Calculated properties

orthorhombic Cd5ZnSe5Te in Pmm2, indium-on-cadmium substitution (site 5 of 5), 1 in 10 / PBEsol / calculated energy of the lowest unoccupied state relative to the highest occupied state 0.000 eV
trigonal Pd2In3 in P-3m1, iron-on-palladium substitution, 1 in 12 / r²SCAN / lattice parameter a 4.555 Å / c-axis length 5.534 Å / ⟨d⟩ from the doped site to its 11 NNs 2.870 Å / relative change in volume per atom -0.307 %
tetragonal Rb2SiH5F in I4mm, neutral rubidium vacancy, 36-atom cell / PBEsol (remark: doubtful: the moment doesn't fit the electron count, so bands are partly filled on this k-mesh) / calculated max. energy gap near E_F 2.801 eV / calculated energy of the lowest unoccupied state relative to the highest occupied state 0.000 eV
monoclinic Ga8Al2AsPSb8 in Cm / PBEsol / ΔE_f -0.13 eV per atom